When LuCo3P2 in P6/mmm (on the lattice of HfCo3P2) is calculated with GGA-PBE, the calculated bandgap energy is 0.0 eV.

In the lab, unstrained MnTe (NiAs type, P63/mmc) shows a band gap of 1.3 eV. We ran HSEsol on MnTe in Cmc2₁ (+1.5% uniaxial strain along [010], other dimensions held) (remark: doubtful: the step to a band edge, which was taken from another method's bands, may not hold here) and found that its calculated bandgap energy is 2.9 eV.

We ran PBE0@PBE on Cd2Zn2S3Se in P3m1 (+1.5% biaxial strain in the (0001) plane) and found that its calculated bandgap energy is 3.0 eV.

We ran GW (G₀W₀@PBE) on Ge4SSe2Te in Pm (+2% uniaxial strain along [100]) and found that its calculated bandgap energy is 1.0 eV.